DFT results

PtInSn intermetallic (F-43m) by LDA (VWN) (remark: doubtful: it includes the strain energy of another functional's geometry) -> mixing energy relative to PtSn2 and PtIn2 in the Fm-3m structure -30.29 meV atom⁻¹